First-principles data

Q: What does r2SCAN+rVV10 give for a ferroelectric o-phase (Pca21) HfO2 (001) layer between two grounded Ti-terminated TiN (111) contacts (8 cation planes thick, rock-salt TiN strained to fit the film, abrupt single-domain model, polarization counted from cubic fluorite, with 1/2 O removed and 1/2 N added for each outermost cation at its top interface, polarized toward the top interface, planes counted from the interface that the polarization points away from) (remark: not checked against measurements)?
A: The local cation–anion polar displacement normal to the interface at cation plane 2 is 0.24 angstrom, the local cation–anion polar displacement normal to the interface at cation plane 3 is 0.25 angstrom, the local cation–anion polar displacement normal to the interface at cation plane 4 is 0.26 angstrom, the local cation–anion polar displacement normal to the interface at cation plane 5 is 0.26 angstrom, the local cation–anion polar displacement normal to the interface at cation plane 6 is 0.25 angstrom and the local cation–anion polar displacement normal to the interface at cation plane 7 is 0.23 angstrom.

Task: estimate the r2SCAN+rVV10 result for a shorted capacitor of polar (Pca21) Hf0.5Zr0.5O2 (001) between O-ended IrO2(100) electrodes (8 cation planes thick, ordered alloy, rutile IrO2 strained to fit the film, abrupt single-domain model, polarization counted from cubic fluorite, with 1 O removed for each outermost cation at its top interface, polarized toward the top interface, planes counted from the interface that the polarization points away from) (remark: not checked against measurements; some inner layers became tetragonal or distorted; an electrode reconstructed).
Answer: local cation–anion polar displacement normal to the interface at cation plane 2 0.07 angstrom, local cation–anion polar displacement normal to the interface at cation plane 3 0.15 angstrom, local cation–anion polar displacement normal to the interface at cation plane 4 0.16 angstrom, local cation–anion polar displacement normal to the interface at cation plane 5 0.16 angstrom, local cation–anion polar displacement normal to the interface at cation plane 6 0.16 angstrom and local cation–anion polar displacement normal to the interface at cation plane 7 0.14 angstrom